First-principles data

vanadium disilicide (P6_222), P interstitial defect, p(PH3) = p(H2) = 1 bar, assuming no compound formation
functional: RPBE on rescaled r²SCAN geometries
remark: not checked against measurements
log₁₀ solubility of P (P/host atomic ratio) at 100 °C: -53.7
log₁₀ solubility of P (P/host atomic ratio) at 400 °C: -29.8
log₁₀ solubility of P (P/host atomic ratio) at 800 °C: -18.6

dititanium nitride (P4_2/mnm), P interstitial defect, host N forced off its site and replaced there by P, exposed to 1 bar P2 gas, compound formation suppressed
functional: RPBE on rescaled r²SCAN geometries
remark: not checked against measurements; the lowest interstitial has a host atom off its site, which may take a high barrier to reach; in the undisturbed crystal it would dissolve less, bind to vacancies more strongly and perhaps move faster
log₁₀ solubility of P (P/host atomic ratio) at 100 °C: -5.8
log₁₀ solubility of P (P/host atomic ratio) at 400 °C: -5.3
log₁₀ solubility of P (P/host atomic ratio) at 800 °C: -5.0

ruthenium dioxide (P4_2/mnm), P interstitial defect, p(PH3) = p(H2) = 1 bar, assuming no compound formation
functional: RPBE on rescaled r²SCAN geometries
remark: not checked against measurements; run without spin, though r2SCAN would give the crystal moments; beyond the dilute limit, so only a formal value
log₁₀ solubility of P (P/host atomic ratio) at 800 °C: -1.1

platinum (Fm-3m), P interstitial defect, at 1 bar P2, assuming no compound formation
functional: r2SCAN
remark: not checked against measurements; run without spin, though r2SCAN would give the crystal moments
log₁₀ solubility of P (P/host atomic ratio) at 800 °C: -3.0

Ni2Al3 (P-3m1), P interstitial defect, host Al forced off its site and replaced there by P, exposed to 1 bar P2 gas, compound formation suppressed
functional: PBEsol on rescaled r²SCAN geometries
remark: not checked against measurements
log₁₀ solubility of P (P/host atomic ratio) at 800 °C: -2.4

zirconium disilicide (Cmcm), P interstitial defect, host Si forced off its site and replaced there by P, exposed to 1 bar P2 gas, compound formation suppressed
functional: r2SCAN
remark: not checked against measurements
log₁₀ solubility of P (P/host atomic ratio) at 100 °C: -32.1
log₁₀ solubility of P (P/host atomic ratio) at 400 °C: -19.8
log₁₀ solubility of P (P/host atomic ratio) at 800 °C: -14.0

tungsten carbide (P-6m2), P interstitial defect, host C forced off its site and replaced there by P, exposed to 1 bar P2 gas, compound formation suppressed
functional: PBEsol on rescaled r²SCAN geometries
remark: not checked against measurements; the small cell strains the interstitial, raising its energy
log₁₀ solubility of P (P/host atomic ratio) at 100 °C: -69.1
log₁₀ solubility of P (P/host atomic ratio) at 400 °C: -40.4
log₁₀ solubility of P (P/host atomic ratio) at 800 °C: -27.1